{"compound": "HfZrAuAg", "space_group": "P4mm", "system": "neutral Au-on-Zr antisite, 32-atom cell, from the pure elements", "method": "OFR2", "remark": "doubtful: it includes the strain energy of another functional's geometry", "formation energy [eV]": 0.8}
{"compound": "orthorhombic ordered GaSe0.75S0.25", "space_group": "Pmn21", "system": "neutral v_Se (site 2 of 3), 32-atom supercell, elemental reference states", "method": "DFT-LDA", "formation energy [eV]": 2.8}
{"compound": "tetragonal ordered Cd0.5Zn0.5O", "space_group": "I-42d", "system": "neutral v_Zn, 32-atom supercell, elemental reference states", "method": "HSE06 hybrid DFT", "remark": "doubtful: it includes the strain energy of another functional's geometry", "formation energy [eV]": 7.0}
{"compound": "Y2RuCoSi2", "space_group": "P-4m2", "system": "neutral H interstitial, 24-atom cell, from the pure elements", "method": "HSE06 hybrid DFT", "remark": "doubtful: it includes the strain energy of another functional's geometry", "formation energy [eV]": -0.6}
{"compound": "hexagonal W2MoSe2Te4", "space_group": "P-6m2", "system": "neutral Se_Te (site 1 of 2), 36-atom supercell, elemental reference states", "method": "r2SCAN+rVV10", "formation energy [eV]": -0.8}
{"compound": "monoclinic ordered In0.6Al0.4P", "space_group": "Cm", "system": "neutral Al_In (site 2 of 3), 30-atom supercell, elemental reference states", "method": "r2SCAN+D3(BJ)", "formation energy [eV]": -0.7}
{"compound": "ZrSHCl", "space_group": "R3m", "system": "neutral S vacancy, 28-atom cell, from the pure elements", "method": "HSE06+D3(BJ)", "remark": "doubtful: it includes the strain energy of another functional's geometry", "formation energy [eV]": 4.0}
{"compound": "Cs2MoCl4I2", "space_group": "I4/mmm", "system": "neutral Cs vacancy, 36-atom cell, from the pure elements", "method": "r2SCAN meta-GGA", "formation energy [eV]": 4.5}